| formula | symmetry | method | ΔHf [eV/atom] |
|---|---|---|---|
| Cu3CsS2 | C2/m | DFT-r2SCAN | -0.6 |
| Ag3Pd6Ge | P21/m | DFT-r2SCAN | -0.2 |
| In8Cu7PbTe16 | I-4 | HSEsol | -0.3 |
| NbTiC | P3m1 | DFT-r2SCAN | -0.6 |
| La3Mo4O16F | P-1 | DFT-r2SCAN | -2.8 |
| Pd2Rh | I4/mmm | DFT-PBEsol | 0.1 |
| GaAlSbAs | R3m | r²SCAN+rVV10 | -0.3 |
| SrSb2O4 | C2/m | r²SCAN+rVV10 | -2.1 |
| BiYCaSrO6 | P21 | DFT-r2SCAN | -2.7 |
| Ga2EuTe4 | Cccm | r²SCAN+rVV10 | -0.8 |
| RhCu8Ag4P3S16 | Cm | DFT-r2SCAN | -0.3 |
| Ti2Tl2O5 | C2/m | DFT-r2SCAN | -2.5 |